DFT results

- orthorhombic ZrSi2 (zirconium disilicide) (Cmcm, no. 63), +1% biaxial strain parallel to (001): GGA-PBEsol DOS within ~0.2 eV of E_F 0.239 states/eV per atom, ΔE vs. the undeformed cell 2.647 meV/atom, average in-plane normal stress (+ tensile, − compressive) 2.468 GPa